Computed values

| crystal | space group | functional | result |
|---|---|---|---|
| LaMgIn | P-62m | r2SCAN meta-GGA | plasmonic quality −ε1/ε2 at 633 nm 0.23; sunlight absorbed by an opaque piece 40 %; daylight through a 10 nm film 21 %; width of hyperbolic range 0.00 eV; mean interband ε2 from 800 to 2500 nm 36 |
| Sr₂CeHfAs₄ | P2/m | r2SCAN+rVV10 | volume 26 Å³/atom |
| Eu(OH)Cl | P6₃mc | r2SCAN meta-GGA | quadrupole coupling size (O) 7.57 MHz; highest NQR line (O) 2.27 MHz; field gradient Vzz (H) 4.36 ×10²¹ V/m²; field gradient's asymmetry (H) 0.00; quadrupole coupling size (H) 0.301 MHz; highest NQR line (H) 0.226 MHz |
| Ca₂PbUO₆ | R3 | r2SCAN meta-GGA | theoretical band gap 1.8 eV |
| Ba₁₃Sn₈Si₆P₂₂ | I-42m | HSE06 hybrid DFT | theoretical band gap 1.4 eV |
| CrSiO₃ | C2/c | r2SCAN+U | field gradient Vzz (Si) -2.97 ×10²¹ V/m²; field gradient's asymmetry (Si) 0.36 |
| SrTe₃O₈ | P4₂/m | r2SCAN+SOC | valence spin splitting 0.00 meV; valence spin splitting coefficient α 0.00 eV Å; conduction spin splitting 0.00 meV; conduction spin splitting coefficient α 0.00 eV Å |
| Ba₂SrAs | R3m | r2SCAN+rVV10 | states at the Fermi level per eV per atom of its element (Ba 5d) 0.23; states at the Fermi level per eV per atom of its element (Sr 4d) 0.52; states at the Fermi level per eV per atom of its element (As 4s) 0.020; states at the Fermi level per eV per atom of its element (As 4p) 0.071 |